Simulation summary

## Ru(0001) bearing 4.0 terrace Cl per nm², etch step *RuCl3 + *Cl → RuCl4(g) (the Ru is an adatom, and takes Cl from the terrace), 1.01 nm² supercell
rev-vdW-DF2//r2SCAN+rVV10 results
remark: not checked against measurements; a structure isn't fully relaxed; the open-shell product is less sure
reaction energy of the product desorption step: 6.05 eV
energy cost of releasing the gaseous product from its lowest adsorbed form found: 6.16 eV

## gallium substituting for a single silicon atom 3.1 Å beneath the nickel-terminated (100) surface of delta-Ni2Si, shortest axis b, longest axis c
r2SCAN+rVV10 on rescaled rev-vdW-DF2 geometries results
remark: the same calculation in rev-vdW-DF2 missed its lab check on pure metals; the clean slab may be magnetic
E_form(Ga_Si) with respect to GaH3(g) − 3/2 H2(g) and solid Si: -0.86 eV

## the reaction CH2CC* + O* → CHCC* + OH* on Mo(110)
rev-vdW-DF2 results
length of the breaking C-H bond in the transition state: 1.58 angstrom
forming H-O bond distance at the TS: 1.18 angstrom
absolute value of the transition-state imaginary frequency, frozen slab: 1306 cm-1
net Bader charge on the adsorbate in the activated complex: -2.14 e
ΔZPE‡ (forward): -0.12 eV

## HBr-adsorbed Si(100) (θ = 3.4 HBr/nm², clean starting surface: p(2×2), buckled dimers), 1.18 nm² supercell
RPBE//r2SCAN+rVV10 results
remark: r2SCAN+rVV10 missed its lab check on level shifts
ΔE_vac vs. the unmodified surface (referenced to the potential deep in the slab): 0.27 eV

## an isolated pair of neutral Cl and Hf atoms, lowest electronic state found, spin-unrestricted
scalar-relativistic r2SCAN results
⟨S^2⟩ at 0.7 Å separation: 0.75
⟨S^2⟩ at 0.8 Å separation: 0.75
⟨S^2⟩ at 0.9 Å separation: 0.75
⟨S^2⟩ at 1 Å separation: 0.77
⟨S^2⟩ at 1.1 Å separation: 3.76
⟨S^2⟩ at 1.2 Å separation: 3.76

## β-Ga2O3 (C2/m) with Ta on 4.17% of the Ga sites (1.6×10²¹ cm⁻³), periodic array of neutral dopants, site beside 6 O, at the undoped r2SCAN lattice, no spin-orbit coupling
HSE06 on r2SCAN geometries results
remark: not checked against measurements
valence-band shift ΔEv relative to the undoped crystal, aligned at the host cores: -0.076 eV
unfolded weight at the valence band edge Ev: 94 %
fraction of the valence band edge state on tantalum: 0.0 %
energy of the minority-spin valence band edge relative to the majority-spin edge: 0.000 eV
EC(doped) − EC(undoped) with the host cores aligned: -0.099 eV
Bloch spectral weight of the CB edge: 90 %

## N(CH3)2* adlayer on β-Mo2N(001) (Mo/N termination), supercell area of 1.08 nm²
optB88-vdW//rev-vdW-DF2 results
remark: not checked against measurements
ΔEf per adsorbate at θ = 0.9 nm⁻² (ref. CH4(g), NH3(g), H2(g)): 0.71 eV
ΔEf per adsorbate at θ = 1.9 nm⁻² (ref. CH4(g), NH3(g), H2(g)): 0.72 eV
ΔEf per adsorbate at θ = 2.8 nm⁻² (ref. CH4(g), NH3(g), H2(g)): 0.73 eV
ΔEf per adsorbate at θ = 3.7 nm⁻² (ref. CH4(g), NH3(g), H2(g)): 0.72 eV
ΔEf per adsorbate at θ = 4.6 nm⁻² (ref. CH4(g), NH3(g), H2(g)): 0.82 eV
ΔEf per adsorbate at θ = 5.6 nm⁻² (ref. CH4(g), NH3(g), H2(g)): 1.00 eV

## overlayer of (CH3)3CN on Si-terminated TaSi2(10-12), supercell area of 2.04 nm²
RPBE//rev-vdW-DF2 results
remark: not checked against measurements
ΔEf per adsorbate at θ = 3.9 nm⁻² (ref. CH4(g), NH3(g), H2(g)): 4.33 eV